First-principles data

According to r²SCAN+rVV10, cubic Ca₂SnPbO₆ (Fm3̄m, no. 225) has a direction-averaged hole mass mh (harmonic mean) of 1.079 m₀. According to r2SCAN, γ-HMnO₂ (P2₁/c, no. 14) (at 4 gigapascals) (remark: doubtful) has a direction-averaged hole mass mh (harmonic mean) of 2.428 m₀.